Simulation summary

* Ag2CdSiTe4 (I-42m): DFT-PBEsol elastic stiffness constant C$_{33}$ 59.79 GPa, elastic stiffness constant C$_{44}$ 20.81 GPa, Poisson's ratio (Hill) 0.359, longitudinal sound velocity v$_{l}$ (polycrystalline) 3.407 km/s, polycrystalline shear wave velocity 1.598 km/s, Debye temperature Θ$_{D}$ from the average sound velocity 171.4 K
* trigonal LiScSTe (No. 156): DFT-r2SCAN E$_{form}$ -1.66 eV atom⁻¹
* tetragonal InAlBi$_{2}$ (No. 115), lattice parameters set to InAlSb$_{2}$ values: PET-OMAD-S (machine-learned potential) (remark: without LO-TO splitting) maximum zone-center phonon frequency (no LO-TO splitting) 312 cm^-1
* cubic Y$_{3}$TiO (No. 221), lattice parameters set to Y$_{3}$ZrO values: DFT-r2SCAN N(E) within ~0.2 eV of E$_{F}$ 1.457 states/eV per atom, directionally averaged bare plasma frequency 2.642 eV, direction-averaged ρλ 17.11 10⁻¹⁶ Ω m²